First-principles data

According to DFT (r2SCAN), CrSi2 [P6222] (C40 structure, in shear on (11-21) along [1-100], other stresses relaxed) has an interatomic distance of the most elongated Cr-Si neighbor pair at 0% applied shear strain of 2.518 Å, an interatomic distance of the most elongated Cr-Si neighbor pair at 1.4% applied shear strain of 2.538 Å, an interatomic distance of the most elongated Cr-Si neighbor pair at 3.5% applied shear strain of 2.569 Å, an interatomic distance of the most elongated Cr-Si neighbor pair at 7% applied shear strain of 2.631 Å, an interatomic distance of the most elongated Cr-Si neighbor pair at 10.5% applied shear strain of 2.702 Å and an interatomic distance of the most elongated Cr-Si neighbor pair at 14% applied shear strain of 2.786 Å.